1. extra H atom at the dangling bond of a Si atom bound to three C atoms in the vicinity of the SiO₂/4H-SiC(112̄0) interface, 0.8 Å into the 4H-SiC from interface 1: TASK (remark: one site in one model; shallow levels aren't counted; a lower structure may be missing) charge state of lowest formation energy for EF from Ev to Ec of 4H-SiC 0.00 e